Lu2Mg (P63/mmc)
functional: hybrid DFT (HSE06)
bulk modulus: 43 GPa

Eu2Mg4AgAu (Amm2)
functional: PET-OMat-S (machine-learned potential)
bulk modulus: 38 GPa

RhPt2Zn (Cmmm)
functional: HSEsol
bulk modulus: 261 GPa

La2Ag3Al (Cm)
functional: DFT (PBEsol)
bulk modulus: 69 GPa

Y2Ni2Cu (Immm)
functional: DFT (PBEsol)
bulk modulus: 103 GPa

MgSc2SiO6 (R-3)
functional: DFT (PBEsol)
bulk modulus: 151 GPa

Cr6O (P-31m)
functional: PET-OMAD-S (machine-learned potential)
bulk modulus: 260 GPa

Mg2ZrS3O (Cm)
functional: MACE-MPA-0 (machine-learned potential)
bulk modulus: 34 GPa

Pd2Al3Sn (Pn-3m)
functional: DFT (r2SCAN)
bulk modulus: 118 GPa

NbNiIrPt (Pmmm)
functional: AM05
bulk modulus: 286 GPa

CuHg2BS4 (I-4)
functional: DFT (r2SCAN)
bulk modulus: 81 GPa

HfTiMoPt (I4/mmm)
functional: MACE-MPA-0 (machine-learned potential)
bulk modulus: 167 GPa

Sr2SiO4 (Fddd)
functional: PBE0+SOC
bulk modulus: 91 GPa

MgFeO2 (I41/amd)
functional: DFT (PBEsol)
bulk modulus: 171 GPa

TaSi3Ge4 (R3m)
functional: PET-OMAD-S (machine-learned potential)
bulk modulus: 79 GPa

Sr3OS2 (P-3m1)
functional: SevenNet-0 (machine-learned potential)
bulk modulus: 62 GPa

V2AgPd5 (I4/mmm)
functional: DFT (PBEsol)
remark: not the ground state
bulk modulus: 194 GPa

Y2CuSn (P4/mmm)
functional: PET-OMAD-S (machine-learned potential)
bulk modulus: 67 GPa

VInPF6 (P3)
functional: DFT (PBEsol)
bulk modulus: 5 GPa

Ca2ScO3 (Immm)
functional: hybrid DFT (HSE06)
bulk modulus: 136 GPa

NbPtGe (P21/m)
functional: PET-OMat-S (machine-learned potential)
bulk modulus: 163 GPa

TaAgAl (I4mm)
functional: hybrid DFT (HSE06)
bulk modulus: 139 GPa

BaAu2Zn2 (I4/mmm)
functional: HSE12s
bulk modulus: 56 GPa

LaPdGeC (P4/nmm)
functional: MACE-MPA-0 (machine-learned potential)
bulk modulus: 84 GPa

Ti3NbPd2 (P4/mmm)
functional: DFT (PBEsol)
bulk modulus: 160 GPa

AuGaSnS4 (I-4)
functional: DFT (PBEsol)
bulk modulus: 36 GPa

AlInSi2O7 (C2)
functional: DFT (PBEsol)
bulk modulus: 173 GPa

In2LuAlSe5S (P1)
functional: DFT (PBEsol)
bulk modulus: 70 GPa

MgTl2Se4 (P-42m)
functional: PET-OMAD-S (machine-learned potential)
bulk modulus: 27 GPa

AuCu2VSe4 (P-42m)
functional: DFT (PBEsol)
bulk modulus: 39 GPa

TaNb2Pd3 (P4/mmm)
functional: MACE-MPA-0 (machine-learned potential)
bulk modulus: 198 GPa

Ti4Cr4C3N (I4mm)
functional: DFT (PBEsol)
bulk modulus: 259 GPa